* tetragonal Ir2RhPt12 intermetallic (I4/m, No. 87): vdW-DF (remark: doubtful: it includes the strain energy of another functional's geometry) energy of mixing from RhPt4 and IrPt4 in the I4/m structure -1.014 meV/atom